Relaxed structures from a DFT study of Au on Ge's site in Ge4Se3S (P-1)

They can include metastable forms and reference structures, such as a clean host or a free molecule. Learned potentials proposed many of the starting structures, and made any amorphous part.

A periodic cell (AuGe31S8Se24, charge +1), relaxed in r2SCAN+rVV10:
64
Lattice="-11.7588 0.0165 -0.0215 3.5389 -2.9523 -10.8487 -3.7098 -11.5476 0.0072" pbc="T T T"
Au -10.547 -12.991 -9.768
Ge -5.503 -13.497 -9.452
Ge -9.301 -10.384 -9.467
Ge -1.108 -7.678 -9.507
Ge -6.961 -7.641 -9.545
Ge 1.264 -4.676 -9.498
Se -0.083 -10.827 -9.414
Ge -3.381 -10.589 -9.393
Ge -4.459 -4.918 -9.368
Se -2.636 -13.724 -9.28
Se -6.994 -5.139 -9.259
Se -8.258 -13.945 -9.154
Se -5.87 -10.994 -9.201
Se -3.587 -8.06 -9.191
Se -9.468 -7.884 -9.235
Se -1.217 -5.166 -9.167
Se -7.594 -2.141 -7.393
S -8.875 -10.877 -7.085
S -9.972 -5.048 -7.125
S -2.924 -10.957 -7.032
Se -0.636 -8.067 -7.022
Se -6.536 -8.013 -7.046
S -4.103 -5.207 -6.998
Ge -12.274 -10.626 -6.899
Se -1.742 -2.266 -6.943
Ge -2.878 -13.383 -6.799
Ge -7.596 -4.655 -6.829
Ge -6.491 -10.552 -6.732
Ge -4.023 -7.625 -6.675
Ge -9.905 -7.468 -6.741
Ge -1.714 -4.815 -6.666
Ge -8.871 -13.285 -6.632
Ge -9.041 -1.138 -4.184
Ge -4.41 -9.77 -4.118
Ge -10.341 -9.724 -4.101
Ge -2.057 -6.95 -4.093
Ge -7.979 -6.924 -4.135
Ge -5.453 -3.985 -4.139
Ge 0.414 -3.96 -4.15
Ge -3.126 -1.198 -4.133
Se -10.233 -12.272 -3.855
Se -11.3 -6.505 -3.864
Se -5.442 -6.528 -3.855
Se -4.315 -12.315 -3.835
S -7.965 -9.335 -3.769
S -3.069 -3.613 -3.771
S -8.958 -3.543 -3.838
S -2.048 -9.35 -3.614
Se -4.952 -9.393 -1.66
Se -11.863 -3.58 -1.663
Se -5.988 -3.606 -1.65
Se -9.447 -0.743 -1.671
Se -10.852 -9.344 -1.556
Se -2.491 -6.506 -1.62
Se -8.399 -6.447 -1.644
Se -3.576 -0.717 -1.636
Ge -8.508 -3.922 -1.45
Ge -13.251 -9.86 -1.373
Ge -7.448 -9.728 -1.404
Ge -2.625 -3.954 -1.383
Ge -5.017 -6.863 -1.348
Ge -10.909 -6.772 -1.35
Ge -6.071 -1.09 -1.347
Ge -0.236 -1.076 -1.333

A periodic cell (AuGe31S8Se24, charge -1), relaxed in r2SCAN+rVV10 with forces of up to 0.15 eV/Å left:
64
Lattice="-11.7588 0.0165 -0.0215 3.5389 -2.9523 -10.8487 -3.7098 -11.5476 0.0072" pbc="T T T"
Ge -6.975 -7.593 -9.558
Se -2.732 -13.793 -9.458
Ge -5.913 -13.472 -9.531
Ge -3.433 -10.579 -9.454
Ge -9.349 -10.523 -9.468
Ge -1.075 -7.665 -9.516
Ge -4.539 -4.781 -9.458
Ge 1.31 -4.731 -9.485
Se -0.074 -10.743 -9.362
Se -8.45 -13.8 -9.255
Se -5.955 -10.931 -9.268
Se -9.449 -7.982 -9.229
Se -3.577 -8.04 -9.245
Se -7.054 -5.066 -9.216
Se -1.197 -5.13 -9.219
Au -12.202 -13.201 -8.625
S -8.856 -10.948 -7.089
S -2.988 -10.919 -7.102
Se -6.517 -8.013 -7.06
S -9.942 -5.059 -7.105
S -4.092 -5.147 -7.077
Se -0.672 -7.929 -7.011
Se -1.759 -2.202 -7.02
Ge -2.879 -13.369 -6.93
Ge -0.569 -10.522 -6.884
Ge -8.589 -13.36 -6.751
Ge -6.478 -10.555 -6.787
Ge -4.014 -7.569 -6.743
Ge -9.923 -7.467 -6.737
Ge -7.521 -4.892 -6.709
Ge -1.705 -4.742 -6.74
Se -7.331 -2.391 -6.634
Ge -4.339 -9.741 -4.164
Ge -7.911 -6.913 -4.156
Ge -2.033 -6.923 -4.173
Ge -11.309 -3.928 -4.157
Ge -8.946 -1.166 -4.213
Ge -3.109 -1.162 -4.2
Ge -10.22 -9.719 -4.15
Ge -5.436 -3.953 -4.096
Se -4.293 -12.285 -3.855
Se -11.276 -6.473 -3.869
Se -10.168 -12.242 -3.768
S -7.838 -9.331 -3.817
S -1.955 -9.336 -3.814
Se -5.397 -6.496 -3.835
S -8.933 -3.571 -3.764
S -3.049 -3.568 -3.793
Se -4.845 -9.375 -1.674
Se -10.772 -9.322 -1.67
Se -2.45 -6.452 -1.663
Se -11.848 -3.549 -1.661
Se -9.434 -0.655 -1.678
Se -3.541 -0.685 -1.684
Se -8.347 -6.437 -1.643
Se -5.972 -3.572 -1.616
Ge -13.299 -9.671 -1.453
Ge -7.362 -9.704 -1.437
Ge -10.844 -6.799 -1.351
Ge -8.494 -3.909 -1.397
Ge -2.599 -3.921 -1.417
Ge -0.18 -1.021 -1.351
Ge -4.938 -6.863 -1.319
Ge -6.033 -1.038 -1.285

A periodic cell (AuGe31S8Se24, atomic moments summing to 0.7 μB), relaxed in r2SCAN+rVV10 with forces of up to 0.11 eV/Å left:
64
Lattice="-11.7588 0.0165 -0.0215 3.5389 -2.9523 -10.8487 -3.7098 -11.5476 0.0072" pbc="T T T"
Au -10.51 -12.973 -9.746
Ge -5.513 -13.518 -9.475
Ge -9.309 -10.387 -9.456
Ge -1.088 -7.683 -9.516
Ge -6.975 -7.615 -9.54
Ge 1.281 -4.664 -9.483
Se -0.072 -10.806 -9.374
Ge -3.366 -10.61 -9.405
Ge -4.496 -4.893 -9.37
Se -2.6 -13.721 -9.284
Se -5.859 -11.003 -9.213
Se -3.573 -8.073 -9.215
Se -9.474 -7.867 -9.215
Se -1.216 -5.162 -9.206
Se -7.029 -5.119 -9.213
Se -8.237 -13.934 -9.085
Se -7.615 -2.155 -7.305
S -8.868 -10.872 -7.076
S -10.004 -5.027 -7.1
S -2.913 -10.955 -7.043
Se -6.522 -8.029 -7.047
Se -0.646 -8.032 -7.023
S -4.087 -5.225 -7.008
Se -1.718 -2.286 -6.964
Ge -12.271 -10.598 -6.872
Ge -2.854 -13.393 -6.807
Ge -6.478 -10.567 -6.751
Ge -7.618 -4.64 -6.763
Ge -4.006 -7.639 -6.71
Ge -9.919 -7.443 -6.727
Ge -1.691 -4.831 -6.708
Ge -8.898 -13.282 -6.591
Ge -4.395 -9.774 -4.15
Ge 0.411 -3.972 -4.154
Ge -9.034 -1.147 -4.189
Ge -10.328 -9.719 -4.104
Ge -2.055 -6.963 -4.129
Ge -7.966 -6.923 -4.144
Ge -5.448 -3.981 -4.15
Ge -3.118 -1.192 -4.146
Se -10.225 -12.267 -3.857
Se -11.297 -6.511 -3.857
Se -5.434 -6.518 -3.851
Se -4.307 -12.318 -3.836
S -7.945 -9.335 -3.783
S -8.959 -3.558 -3.844
S -3.066 -3.604 -3.784
S -2.03 -9.369 -3.711
Se -4.932 -9.386 -1.674
Se -11.861 -3.583 -1.663
Se -5.994 -3.596 -1.662
Se -9.436 -0.736 -1.674
Se -10.836 -9.355 -1.572
Se -2.483 -6.504 -1.642
Se -8.391 -6.445 -1.645
Se -3.572 -0.704 -1.644
Ge -8.517 -3.916 -1.455
Ge -13.283 -9.82 -1.399
Ge -7.433 -9.714 -1.418
Ge -2.621 -3.958 -1.397
Ge -4.998 -6.866 -1.34
Ge -10.899 -6.796 -1.337
Ge -6.069 -1.078 -1.344
Ge -0.21 -1.074 -1.329

A periodic cell (AuGe31S8Se24, charge +1), relaxed in r2SCAN+rVV10 with forces of up to 0.10 eV/Å left:
64
Lattice="-11.7588 0.0165 -0.0215 3.5389 -2.9523 -10.8487 -3.7098 -11.5476 0.0072" pbc="T T T"
Ge -5.93 -13.446 -9.579
Ge -11.721 -13.465 -9.469
Ge -6.964 -7.67 -9.521
Ge -1.053 -7.618 -9.476
Ge -4.542 -4.82 -9.467
Ge -9.273 -10.608 -9.382
Ge -3.533 -10.607 -9.419
Ge 1.381 -4.791 -9.428
Se -6.066 -10.906 -9.284
Se -1.158 -5.096 -9.294
Se -8.418 -13.823 -9.227
Se -2.458 -13.816 -9.231
Se 0.03 -11.014 -9.199
Se -9.451 -8.081 -9.207
Se -3.564 -8.054 -9.232
Se -7.046 -5.133 -9.162
Au -1.132 -10.16 -7.085
S -4.069 -5.165 -7.088
S -9.914 -5.114 -7.066
Se -1.776 -2.275 -7.064
S -3.289 -11.078 -7.035
S -8.865 -10.939 -7.033
Se -6.521 -8.036 -7.016
Se -0.535 -7.781 -6.95
Se -7.621 -2.187 -6.997
Ge -6.463 -10.581 -6.773
Ge -1.694 -4.797 -6.797
Ge -8.803 -13.349 -6.716
Ge -4.01 -7.582 -6.745
Ge -9.812 -7.51 -6.694
Ge -7.556 -4.72 -6.665
Ge 0.715 -1.854 -6.714
Ge -10.218 -9.687 -4.144
Ge -4.336 -9.725 -4.132
Ge -1.996 -6.964 -4.148
Ge -7.881 -6.922 -4.128
Ge -5.416 -3.952 -4.137
Ge -11.322 -3.936 -4.125
Ge -3.1 -1.157 -4.143
Ge -9.016 -1.122 -4.138
Se -5.36 -6.494 -3.855
Se -4.293 -12.277 -3.824
Se -10.195 -12.24 -3.848
S -1.941 -9.373 -3.797
S -7.827 -9.333 -3.812
Se -11.241 -6.483 -3.828
S -3.028 -3.571 -3.797
S -8.942 -3.544 -3.802
Se -10.748 -9.355 -1.651
Se -5.943 -3.579 -1.652
Se -3.538 -0.671 -1.66
Se -4.848 -9.351 -1.636
Se -2.449 -6.455 -1.635
Se -8.325 -6.439 -1.632
Se -11.837 -3.572 -1.617
Se -9.432 -0.67 -1.639
Ge -13.273 -9.677 -1.44
Ge -7.37 -9.68 -1.433
Ge -8.461 -3.902 -1.425
Ge -2.593 -3.931 -1.424
Ge -6.045 -1.044 -1.36
Ge -10.83 -6.827 -1.337
Ge -4.941 -6.822 -1.348
Ge -0.172 -1.057 -1.332

A periodic cell (AuGe31S8Se24, charge -1), relaxed in r2SCAN+rVV10 with forces of up to 0.11 eV/Å left:
64
Lattice="-11.7588 0.0165 -0.0215 3.5389 -2.9523 -10.8487 -3.7098 -11.5476 0.0072" pbc="T T T"
Ge -11.708 -13.549 -9.577
Ge -5.888 -13.422 -9.514
Se 0.162 -11.072 -9.531
Ge -9.142 -10.592 -9.461
Ge -6.952 -7.687 -9.486
Ge -1.042 -7.644 -9.376
Ge -4.506 -4.824 -9.416
Ge 1.341 -4.741 -9.417
Ge -3.443 -10.599 -9.284
Se -8.382 -13.83 -9.218
Se -2.479 -13.762 -9.198
Se -6.008 -10.887 -9.232
Se -9.444 -8.056 -9.227
Se -3.572 -8.025 -9.203
Se -7.018 -5.165 -9.197
Se -1.179 -5.088 -9.216
Au -1.052 -10.337 -7.536
S -8.906 -10.937 -7.071
S -9.931 -5.097 -7.073
Se -7.613 -2.157 -7.062
Se -6.512 -8.01 -6.988
S -4.071 -5.167 -7.041
Se -1.77 -2.222 -7.016
S -3.285 -10.934 -6.888
Se -0.607 -7.845 -6.885
Ge -8.814 -13.336 -6.721
Ge -2.98 -13.283 -6.673
Ge -6.509 -10.567 -6.729
Ge -3.997 -7.587 -6.721
Ge -9.887 -7.521 -6.725
Ge -1.683 -4.767 -6.725
Ge -7.563 -4.696 -6.719
Ge -4.338 -9.766 -4.186
Ge -1.992 -6.971 -4.215
Ge -9.041 -1.12 -4.151
Ge -10.243 -9.674 -4.132
Ge -7.889 -6.911 -4.124
Ge -11.312 -3.959 -4.141
Ge -5.438 -3.978 -4.122
Ge -3.132 -1.164 -4.145
Se -4.33 -12.31 -3.811
Se -10.218 -12.243 -3.847
S -1.95 -9.38 -3.818
S -7.859 -9.327 -3.77
Se -11.24 -6.492 -3.825
Se -5.382 -6.502 -3.789
S -3.059 -3.569 -3.787
S -8.932 -3.53 -3.798
Se -4.857 -9.395 -1.682
Se -2.418 -6.465 -1.693
Se -10.768 -9.334 -1.641
Se -8.325 -6.435 -1.616
Se -11.845 -3.578 -1.647
Se -5.976 -3.566 -1.636
Se -9.449 -0.671 -1.645
Se -3.57 -0.677 -1.642
Ge -13.3 -9.67 -1.466
Ge -7.372 -9.694 -1.397
Ge -2.598 -3.952 -1.409
Ge -8.486 -3.91 -1.415
Ge -6.073 -1.037 -1.355
Ge -4.885 -6.886 -1.257
Ge -10.834 -6.804 -1.306
Ge -0.185 -1.064 -1.297

A periodic cell (AuGe31S8Se24, atomic moments summing to 0.7 μB), relaxed in r2SCAN+rVV10 with forces of up to 0.14 eV/Å left:
64
Lattice="-11.7588 0.0165 -0.0215 3.5389 -2.9523 -10.8487 -3.7098 -11.5476 0.0072" pbc="T T T"
Ge -5.924 -13.429 -9.568
Ge -11.719 -13.48 -9.518
Ge -6.958 -7.677 -9.515
Ge -4.53 -4.812 -9.454
Ge -9.255 -10.598 -9.426
Ge -3.529 -10.598 -9.385
Ge -1.053 -7.614 -9.449
Ge 1.364 -4.775 -9.433
Se 0.049 -11.021 -9.302
Se -6.066 -10.891 -9.272
Se -1.176 -5.084 -9.266
Se -8.41 -13.817 -9.229
Se -2.47 -13.8 -9.228
Se -9.449 -8.062 -9.229
Se -3.576 -8.029 -9.225
Se -7.036 -5.146 -9.194
Au -1.139 -10.159 -7.212
S -8.896 -10.939 -7.056
S -4.077 -5.16 -7.077
S -9.905 -5.106 -7.078
Se -1.787 -2.242 -7.054
S -3.308 -11.047 -7.009
Se -6.521 -8.015 -7.009
Se -7.621 -2.17 -7.026
Se -0.546 -7.768 -6.933
Ge -6.495 -10.57 -6.761
Ge -1.7 -4.766 -6.775
Ge -8.813 -13.341 -6.718
Ge -4.01 -7.579 -6.738
Ge -9.816 -7.51 -6.725
Ge -7.544 -4.705 -6.705
Ge 0.712 -1.831 -6.722
Ge -1.996 -6.962 -4.161
Ge -10.225 -9.69 -4.144
Ge -4.336 -9.743 -4.136
Ge -7.878 -6.921 -4.134
Ge -11.313 -3.955 -4.131
Ge -5.422 -3.965 -4.134
Ge -3.116 -1.156 -4.147
Ge -9.026 -1.122 -4.146
Se -4.31 -12.294 -3.823
Se -10.203 -12.25 -3.849
S -1.948 -9.366 -3.795
S -7.837 -9.336 -3.793
Se -11.24 -6.496 -3.828
Se -5.364 -6.504 -3.829
S -3.038 -3.567 -3.797
S -8.933 -3.537 -3.794
Se -10.756 -9.344 -1.65
Se -3.547 -0.678 -1.653
Se -4.853 -9.365 -1.645
Se -2.439 -6.46 -1.647
Se -8.32 -6.448 -1.63
Se -11.841 -3.567 -1.637
Se -5.956 -3.577 -1.648
Se -9.438 -0.673 -1.642
Ge -13.286 -9.675 -1.439
Ge -7.373 -9.692 -1.417
Ge -8.469 -3.916 -1.417
Ge -2.595 -3.936 -1.421
Ge -6.051 -1.044 -1.36
Ge -10.827 -6.815 -1.323
Ge -4.923 -6.842 -1.307
Ge -0.179 -1.055 -1.32

A periodic cell (AuGe31S8Se24, charge +1), relaxed in r2SCAN+rVV10:
64
Lattice="-11.7588 0.0165 -0.0215 3.5389 -2.9523 -10.8487 -3.7098 -11.5476 0.0072" pbc="T T T"
Ge -11.808 -13.397 -9.498
Ge -5.959 -13.42 -9.51
Ge -9.343 -10.553 -9.463
Ge -1.119 -7.662 -9.527
Ge -6.996 -7.609 -9.521
Ge -3.477 -10.566 -9.427
Ge -4.549 -4.787 -9.411
Ge 1.335 -4.802 -9.448
Se -9.491 -8.013 -9.262
Se -8.46 -13.803 -9.212
Se -2.534 -13.801 -9.225
Se -6.006 -10.898 -9.208
Se -0.114 -10.894 -9.21
Se -3.619 -8.026 -9.221
Se -7.063 -5.087 -9.193
Se -1.19 -5.129 -9.233
S -8.91 -10.884 -7.095
S -3.024 -10.932 -7.064
S -10.001 -5.127 -7.09
Se -6.576 -7.963 -7.023
Se -0.694 -7.991 -7.022
S -4.094 -5.145 -7.05
Se -1.788 -2.206 -7.021
Se -7.681 -2.182 -6.91
Ge -9.938 -7.545 -6.753
Ge -2.976 -13.354 -6.734
Ge -8.839 -13.294 -6.699
Ge -6.528 -10.503 -6.728
Ge -0.634 -10.538 -6.722
Ge -4.05 -7.564 -6.719
Ge -7.631 -4.755 -6.675
Ge -1.707 -4.756 -6.739
Ge -10.176 -9.622 -4.151
Ge 0.357 -4.02 -4.155
Ge -4.387 -9.705 -4.136
Ge -7.912 -6.889 -4.092
Ge -2.092 -6.9 -4.134
Ge -5.402 -3.941 -4.146
Au -8.367 -1.638 -4.089
Ge -3.075 -1.123 -4.072
Se -4.257 -12.264 -3.896
Se -9.877 -12.092 -3.89
S -9.045 -3.883 -3.881
S -7.815 -9.294 -3.774
S -2.001 -9.308 -3.837
Se -11.341 -6.519 -3.85
Se -5.404 -6.482 -3.824
S -3.027 -3.539 -3.78
Se -9.377 -0.673 -1.893
Se -5.981 -3.551 -1.673
Se -11.843 -3.544 -1.659
Se -10.803 -9.332 -1.648
Se -4.869 -9.339 -1.633
Se -8.353 -6.496 -1.58
Se -2.477 -6.461 -1.627
Se -3.422 -0.694 -1.569
Ge -13.283 -9.743 -1.547
Ge -8.527 -3.965 -1.483
Ge -0.069 -1.046 -1.452
Ge -7.371 -9.692 -1.391
Ge -2.602 -3.91 -1.397
Ge -5.958 -1.025 -1.356
Ge -10.875 -6.815 -1.334
Ge -4.976 -6.807 -1.311

A periodic cell (AuGe31S8Se24, charge -1), relaxed in r2SCAN+rVV10 with forces of up to 0.14 eV/Å left:
64
Lattice="-11.7588 0.0165 -0.0215 3.5389 -2.9523 -10.8487 -3.7098 -11.5476 0.0072" pbc="T T T"
Ge -6.963 -7.614 -9.559
Ge -11.725 -13.438 -9.493
Ge -5.882 -13.426 -9.526
Ge -9.306 -10.548 -9.459
Ge -1.071 -7.665 -9.542
Ge 1.348 -4.798 -9.452
Ge -4.58 -4.736 -9.485
Ge -3.418 -10.571 -9.438
Se -8.376 -13.762 -9.162
Se -2.473 -13.811 -9.202
Se -5.945 -10.9 -9.224
Se -0.064 -10.916 -9.196
Se -9.449 -8.011 -9.24
Se -3.567 -8.034 -9.246
Se -7.08 -5.106 -9.184
Se -1.18 -5.144 -9.242
S -8.842 -10.877 -7.08
S -2.967 -10.93 -7.071
Se -6.525 -7.979 -7.05
S -9.979 -5.131 -7.088
S -4.066 -5.138 -7.1
Se -0.653 -8 -7.027
Se -7.646 -2.175 -6.992
Se -1.72 -2.227 -7.023
Ge -2.91 -13.362 -6.706
Ge -8.826 -13.288 -6.653
Ge -12.334 -10.528 -6.728
Ge -6.462 -10.51 -6.728
Ge -9.901 -7.536 -6.728
Ge -4.011 -7.537 -6.745
Ge -1.686 -4.77 -6.742
Ge -7.596 -4.72 -6.669
Ge -6.772 -12.668 -4.161
Ge -10.219 -9.744 -4.163
Ge -2.038 -6.943 -4.152
Ge -11.292 -3.987 -4.178
Ge -5.428 -3.928 -4.166
Ge -4.344 -9.739 -4.133
Ge -7.909 -6.936 -4.136
Se -10.043 -12.221 -4.004
S -8.937 -3.841 -3.978
Se -11.299 -6.529 -3.853
Se -5.383 -6.478 -3.876
Se -4.223 -12.264 -3.829
S -7.827 -9.34 -3.822
S -1.974 -9.347 -3.784
S -3.044 -3.546 -3.843
Au -8.722 -1.485 -3.444
Se -10.778 -9.392 -1.654
Se -2.483 -6.406 -1.66
Se -5.963 -3.582 -1.7
Se -11.819 -3.533 -1.673
Se -3.513 -0.687 -1.66
Se -4.88 -9.333 -1.647
Se -8.312 -6.526 -1.63
Ge -8.511 -3.955 -1.609
Ge -7.402 -9.698 -1.455
Ge -2.584 -3.874 -1.474
Ge -6.039 -1.028 -1.525
Ge -13.33 -9.538 -1.416
Ge -10.815 -6.874 -1.352
Ge -4.975 -6.796 -1.369
Se -9.608 -0.475 -1.374
Ge -0.289 -1.015 -1.312

A periodic cell (AuGe31S8Se24, atomic moments summing to 0.7 μB), relaxed in r2SCAN+rVV10:
64
Lattice="-11.7588 0.0165 -0.0215 3.5389 -2.9523 -10.8487 -3.7098 -11.5476 0.0072" pbc="T T T"
Ge -11.765 -13.427 -9.519
Ge -5.927 -13.415 -9.528
Ge -9.33 -10.549 -9.469
Ge -1.111 -7.656 -9.536
Ge -6.993 -7.623 -9.536
Ge -4.55 -4.776 -9.456
Ge 1.342 -4.794 -9.467
Ge -3.453 -10.566 -9.438
Se -8.427 -13.793 -9.22
Se -2.512 -13.807 -9.232
Se -5.978 -10.893 -9.213
Se -0.088 -10.904 -9.214
Se -9.486 -8.016 -9.245
Se -3.609 -8.032 -9.236
Se -7.063 -5.101 -9.204
Se -1.181 -5.126 -9.246
S -8.892 -10.889 -7.094
S -3.005 -10.932 -7.071
S -10.003 -5.115 -7.103
S -4.093 -5.139 -7.076
Se -6.555 -7.968 -7.033
Se -0.68 -7.994 -7.03
Se -7.656 -2.177 -7
Se -1.752 -2.214 -7.031
Ge -2.937 -13.36 -6.732
Ge -8.83 -13.299 -6.712
Ge -6.512 -10.508 -6.731
Ge -0.612 -10.545 -6.724
Ge -9.929 -7.524 -6.74
Ge -4.033 -7.55 -6.733
Ge -1.707 -4.762 -6.749
Ge -7.628 -4.726 -6.7
Ge -5.424 -3.93 -4.152
Ge -4.361 -9.736 -4.144
Ge -10.215 -9.62 -4.13
Ge -7.924 -6.895 -4.103
Ge -2.097 -6.94 -4.125
Ge 0.325 -4 -4.124
Ge -3.042 -1.132 -4.134
Se -4.224 -12.271 -3.852
Se -9.924 -12.087 -3.897
S -9.076 -3.883 -3.883
Au -8.386 -1.656 -3.917
S -7.838 -9.295 -3.786
S -1.996 -9.337 -3.79
Se -11.362 -6.51 -3.838
Se -5.413 -6.474 -3.842
S -3.04 -3.553 -3.796
Se -4.882 -9.333 -1.656
Se -5.992 -3.557 -1.685
Se -9.448 -0.629 -1.701
Se -10.8 -9.334 -1.63
Se -8.36 -6.511 -1.589
Se -2.5 -6.443 -1.631
Se -11.868 -3.545 -1.635
Se -3.443 -0.693 -1.623
Ge -13.304 -9.706 -1.452
Ge -8.543 -3.981 -1.503
Ge -7.38 -9.698 -1.41
Ge -2.627 -3.896 -1.414
Ge -5.964 -1.014 -1.392
Ge -0.132 -1.032 -1.36
Ge -10.881 -6.824 -1.325
Ge -4.993 -6.804 -1.33

A periodic cell (AuGe31S8Se24, charge -3), relaxed in r2SCAN+rVV10:
64
Lattice="-11.7588 0.0165 -0.0215 3.5389 -2.9523 -10.8487 -3.7098 -11.5476 0.0072" pbc="T T T"
Ge -11.817 -13.336 -9.7
Ge -6.977 -7.729 -9.565
Ge -4.553 -4.831 -9.577
Ge -5.792 -13.494 -9.492
Ge -9.383 -10.585 -9.503
Ge -1.012 -7.573 -9.456
Ge 1.324 -4.629 -9.506
Se -8.364 -13.841 -9.358
Se -5.818 -10.938 -9.26
Se -3.5 -8.075 -9.255
Se -9.463 -8.047 -9.255
Se -7.065 -5.2 -9.309
Se -1.2 -5.01 -9.283
Se -2.495 -13.715 -9.184
Se -0.061 -10.904 -9.169
Ge -3.248 -10.658 -9.223
S -4.117 -5.177 -7.169
Se -7.552 -2.238 -7.245
S -8.793 -10.992 -7.14
Se -6.488 -8.045 -7.075
S -9.939 -5.044 -7.146
Se -0.641 -7.759 -7.015
Se -1.959 -2.19 -7.03
Ge -4.998 -1.863 -6.852
S -3.112 -10.789 -6.808
Ge -6.424 -10.614 -6.806
Ge -3.986 -7.569 -6.808
Ge -9.946 -7.44 -6.754
Ge -7.555 -4.705 -6.823
Ge -1.751 -4.699 -6.79
Ge -2.973 -13.076 -5.98
Ge -12.673 -10.56 -5.786
Au -12.722 -12.717 -4.542
Ge -2.005 -6.939 -4.303
Ge -6.963 -12.657 -4.155
Ge -4.407 -9.716 -4.22
Ge -11.213 -4.005 -4.185
Ge -10.13 -9.796 -4.105
Ge -7.91 -6.928 -4.118
Ge -5.504 -3.935 -4.127
Se -10.048 -12.276 -3.859
Se -11.259 -6.541 -3.878
S -8.893 -3.721 -3.874
Se -4.39 -12.249 -3.825
S -1.99 -9.336 -3.826
Se -5.414 -6.475 -3.798
S -3.121 -3.524 -3.819
S -7.776 -9.344 -3.742
Se -4.801 -9.364 -1.703
Se -2.43 -6.445 -1.742
Se -11.827 -3.584 -1.711
Se -6.003 -3.566 -1.65
Se -9.421 -0.692 -1.689
Se -10.724 -9.385 -1.634
Se -8.343 -6.484 -1.621
Se -3.505 -0.683 -1.635
Ge -8.534 -3.925 -1.533
Ge -2.592 -3.92 -1.456
Ge -6.048 -1.017 -1.391
Ge -7.305 -9.718 -1.321
Ge -10.843 -6.863 -1.346
Ge -4.874 -6.86 -1.261
Ge -13.223 -9.842 -1.201
Ge -0.057 -1.068 -1.224

A periodic cell (AuGe31S8Se24, charge -2, atomic moments summing to 0.6 μB), relaxed in r2SCAN+rVV10 with forces of up to 0.10 eV/Å left:
64
Lattice="-11.7588 0.0165 -0.0215 3.5389 -2.9523 -10.8487 -3.7098 -11.5476 0.0072" pbc="T T T"
Ge -11.821 -13.326 -9.675
Ge -6.984 -7.718 -9.573
Ge -4.52 -4.841 -9.556
Ge -5.741 -13.503 -9.463
Ge -9.407 -10.569 -9.515
Ge 1.341 -4.649 -9.489
Se -8.315 -13.845 -9.353
Ge -1.02 -7.64 -9.448
Se -5.841 -10.958 -9.262
Se -3.519 -8.068 -9.259
Se -9.477 -8.035 -9.25
Se -7.041 -5.187 -9.314
Se -1.17 -5.071 -9.251
Ge -3.276 -10.645 -9.248
Se -2.483 -13.729 -9.114
Se -0.082 -10.899 -9.121
S -8.812 -10.985 -7.155
S -4.088 -5.169 -7.153
Se -7.536 -2.247 -7.218
Se -6.496 -8.04 -7.08
S -9.933 -5.084 -7.129
Se -0.653 -7.841 -6.962
Se -1.864 -2.202 -6.964
Ge -8.732 -13.395 -6.863
S -3.168 -10.761 -6.823
Ge -6.445 -10.601 -6.806
Ge -3.991 -7.571 -6.799
Ge -7.545 -4.733 -6.813
Ge -1.715 -4.741 -6.76
Ge -9.919 -7.481 -6.737
Ge -3.021 -13.068 -6.031
Ge -12.717 -10.462 -5.83
Au -12.664 -12.707 -4.606
Ge -2.025 -6.902 -4.261
Ge -6.942 -12.67 -4.165
Ge -4.426 -9.704 -4.196
Ge -11.223 -3.997 -4.193
Ge -10.141 -9.793 -4.12
Ge -7.908 -6.923 -4.131
Ge -5.492 -3.946 -4.127
Se -10.043 -12.27 -3.89
Se -11.27 -6.523 -3.879
S -8.904 -3.695 -3.913
Se -4.374 -12.241 -3.823
S -7.799 -9.339 -3.761
S -2.011 -9.308 -3.815
Se -5.409 -6.482 -3.794
S -3.11 -3.537 -3.812
Se -9.419 -0.687 -1.771
Se -10.713 -9.385 -1.657
Se -4.818 -9.364 -1.682
Se -2.444 -6.448 -1.714
Se -11.826 -3.582 -1.719
Se -6.003 -3.565 -1.657
Se -8.348 -6.458 -1.642
Ge -8.539 -3.897 -1.554
Se -3.516 -0.682 -1.642
Ge -2.592 -3.915 -1.45
Ge -10.84 -6.854 -1.351
Ge -6.06 -1.019 -1.412
Ge -7.325 -9.715 -1.345
Ge -4.9 -6.855 -1.262
Ge -13.197 -9.844 -1.213
Ge -0.048 -1.074 -1.232

A periodic cell (AuGe31S8Se24, charge +1), relaxed in r2SCAN+rVV10:
64
Lattice="-11.7588 0.0165 -0.0215 3.5389 -2.9523 -10.8487 -3.7098 -11.5476 0.0072" pbc="T T T"
Ge -11.773 -13.417 -9.471
Ge -5.918 -13.443 -9.502
Ge -6.97 -7.653 -9.512
Ge -1.083 -7.674 -9.517
Ge -9.332 -10.584 -9.442
Ge -3.45 -10.59 -9.418
Ge -4.513 -4.825 -9.411
Ge 1.372 -4.814 -9.431
Se -8.416 -13.844 -9.212
Se -2.5 -13.82 -9.211
Se -5.975 -10.921 -9.195
Se -0.096 -10.908 -9.19
Se -9.465 -8.046 -9.247
Se -3.586 -8.049 -9.228
Se -7.03 -5.127 -9.195
Se -1.153 -5.137 -9.237
S -8.881 -10.921 -7.08
S -9.962 -5.155 -7.086
S -3.017 -10.944 -7.039
Se -6.551 -7.998 -7.014
Se -0.678 -8.008 -7
S -4.065 -5.169 -7.045
Se -1.777 -2.242 -7.004
Se -7.643 -2.219 -6.912
Ge -2.974 -13.367 -6.713
Ge -8.811 -13.333 -6.698
Ge -6.5 -10.541 -6.712
Ge -0.626 -10.546 -6.693
Ge -9.914 -7.569 -6.739
Ge -4.018 -7.582 -6.727
Ge -7.59 -4.782 -6.682
Ge -1.675 -4.788 -6.735
Ge -2.069 -6.92 -4.151
Ge -4.372 -9.707 -4.14
Ge -10.189 -9.615 -4.135
Ge -7.918 -6.888 -4.095
Ge 0.347 -4.008 -4.143
Ge -5.439 -3.933 -4.138
Ge -3.093 -1.134 -4.088
Au -8.379 -1.621 -4.044
Se -4.281 -12.253 -3.865
Se -9.907 -12.082 -3.882
S -9.066 -3.859 -3.864
S -7.823 -9.281 -3.762
S -1.991 -9.321 -3.805
Se -11.335 -6.507 -3.83
Se -5.412 -6.47 -3.813
S -3.058 -3.542 -3.778
Se -9.426 -0.652 -1.87
Se -6.013 -3.544 -1.671
Se -4.866 -9.352 -1.636
Se -10.803 -9.334 -1.621
Se -8.369 -6.485 -1.576
Se -2.486 -6.442 -1.644
Se -11.878 -3.538 -1.646
Se -3.461 -0.684 -1.583
Ge -13.291 -9.718 -1.495
Ge -8.549 -3.971 -1.47
Ge -7.369 -9.688 -1.383
Ge -2.63 -3.895 -1.397
Ge -5.988 -1.02 -1.356
Ge -0.118 -1.032 -1.41
Ge -10.884 -6.819 -1.317
Ge -4.971 -6.817 -1.31
